Simulation summary

HSE06-D3(BJ) on r2SCAN+rVV10 geometries predicts that a parallel bilayer of boron phosphide in Ab Ab stacking (site letters run upward through the stack, cations lowercase and anions uppercase) (remark: not checked against measurements; sensitive to the layer spacing, which this method didn't relax) has an energy relative to Ab Bc stacking of 65.58 meV per unit cell.